First-principles data

phonons alone in r2SCAN, at 300 K predicts that MgAg₆Cd (Pmm2) (spin-orbit: if heavy) has a phonon-limited electrical resistivity at room temperature (r2SCAN, including any spin-orbit correction) of 3.58 μΩ·cm and a r2SCAN electron mean free path at room temperature, including any spin-orbit correction of 30.2 nm. phonons alone in r2SCAN, at 300 K predicts that YZr₂N₃ (P3̄m1) (spin-orbit: if heavy) has a phonon-limited electrical resistivity at room temperature (r2SCAN, including any spin-orbit correction) of 18.88 μΩ·cm and a r2SCAN electron mean free path at room temperature, including any spin-orbit correction of 6.4 nm. the Boltzmann equation for a metal (on r2SCAN's electron-phonon coupling, with PBEsol's spin-orbit correction) gives Th₂Ge₃Sb (Amm2) (spin-orbit: if heavy) a phonon-limited electrical resistivity at room temperature (r2SCAN, including any spin-orbit correction) of 32.27 μΩ·cm, a ρ_el-ph (T = 300 K, lowest-resistivity direction) of 22.24 μΩ·cm, an electrical resistivity anisotropy ratio (max/min) of 4.88, a r2SCAN electron mean free path at room temperature, including any spin-orbit correction of 7.8 nm, a Drude relaxation time at room temperature (r2SCAN, with any spin-orbit correction) of 11.5 fs and a line resistivity at 8 nm linewidth and 300 K (square cross-section, r2SCAN with any spin-orbit coupling correction) of 40.1 μΩ·cm. phonons alone in r2SCAN, at 300 K predicts that ZrNb2C2 (R-3m) (spin-orbit: if heavy) has a phonon-limited electrical resistivity at room temperature (r2SCAN, including any spin-orbit correction) of 18.34 μΩ·cm and a r2SCAN electron mean free path at room temperature, including any spin-orbit correction of 13.0 nm. the Boltzmann equation for a metal (on r2SCAN's electron-phonon coupling, with PBEsol's spin-orbit correction) gives Ba₂Ag₂Sn (Immm) (spin-orbit: if heavy) a phonon-limited electrical resistivity at room temperature (r2SCAN, including any spin-orbit correction) of 52.73 μΩ·cm, a ρ_el-ph (T = 300 K, lowest-resistivity direction) of 30.11 μΩ·cm, an electrical resistivity anisotropy ratio (max/min) of 3.31, a r2SCAN electron mean free path at room temperature, including any spin-orbit correction of 13.4 nm, a Drude relaxation time at room temperature (r2SCAN, with any spin-orbit correction) of 21.5 fs and a line resistivity at 8 nm linewidth and 300 K (square cross-section, r2SCAN with any spin-orbit coupling correction) of 50.0 μΩ·cm. phonons alone in r2SCAN, at 300 K gives Y3C (R-3m) (spin-orbit: if heavy) a phonon-limited electrical resistivity at room temperature (r2SCAN, including any spin-orbit correction) of 130.38 μΩ·cm and a r2SCAN electron mean free path at room temperature, including any spin-orbit correction of 2.5 nm. the Boltzmann equation for a metal (on r2SCAN's electron-phonon coupling, with PBEsol's spin-orbit correction) predicts that HfZr (P6̄m2) (spin-orbit: if heavy) has a phonon-limited electrical resistivity at room temperature (r2SCAN, including any spin-orbit correction) of 41.02 μΩ·cm, an electrical resistivity due to phonon scattering at room temperature in the direction of highest conductivity (r²SCAN plus any spin-orbit coupling correction) of 40.04 μΩ·cm, a resistivity along the most resistive direction divided by that along the least resistive (r²SCAN, any spin-orbit correction included) of 1.04, a r2SCAN electron mean free path at room temperature, including any spin-orbit correction of 4.7 nm, a Drude transport lifetime τ_tr at room temperature of 10.3 fs and a line resistivity at 8 nm linewidth and 300 K (square cross-section, r2SCAN with any spin-orbit coupling correction) of 61.0 μΩ·cm. phonons alone in r2SCAN, at 300 K gives Sr3Zn3Al (Cmcm) (spin-orbit: if heavy) a phonon-limited electrical resistivity at room temperature (r2SCAN, including any spin-orbit correction) of 59.63 μΩ·cm and a r2SCAN electron mean free path at room temperature, including any spin-orbit correction of 4.6 nm. phonons alone in r2SCAN, at 300 K predicts that Zr₂TcIn (Fm3̄m) (spin-orbit: if heavy) has a phonon-limited electrical resistivity at room temperature (r2SCAN, including any spin-orbit correction) of 71.90 μΩ·cm and a r2SCAN electron mean free path at room temperature, including any spin-orbit correction of 3.6 nm. phonons alone in r2SCAN, at 300 K predicts that ScRuP (Pnma) (spin-orbit: if heavy) has a phonon-limited electrical resistivity at room temperature (r2SCAN, including any spin-orbit correction) of 62.04 μΩ·cm and an electronic mean free path ℓ at room temperature of 4.98 nm. the Boltzmann equation for a metal (on r2SCAN's electron-phonon coupling, with PBEsol's spin-orbit correction) predicts that TaMo₇ (Im3̄m) (spin-orbit: if heavy) has a phonon-limited electrical resistivity at room temperature (r2SCAN, including any spin-orbit correction) of 5.08 μΩ·cm, an electrical resistivity due to phonon scattering at room temperature in the direction of highest conductivity (r²SCAN plus any spin-orbit coupling correction) of 5.08 μΩ·cm, a resistivity along the most resistive direction divided by that along the least resistive (r²SCAN, any spin-orbit correction included) of 1.00, a r2SCAN electron mean free path at room temperature, including any spin-orbit correction of 16.6 nm, a Drude relaxation time at room temperature (r2SCAN, with any spin-orbit correction) of 16.2 fs and a line resistivity at 8 nm linewidth and 300 K (square cross-section, r2SCAN with any spin-orbit coupling correction) of 15.5 μΩ·cm. phonons alone in r2SCAN, at 300 K predicts that ScZrN2 (R-3m) (spin-orbit: if heavy) has a phonon-limited electrical resistivity at room temperature (r2SCAN, including any spin-orbit correction) of 13.47 μΩ·cm and a r2SCAN electron mean free path at room temperature, including any spin-orbit correction of 8.0 nm.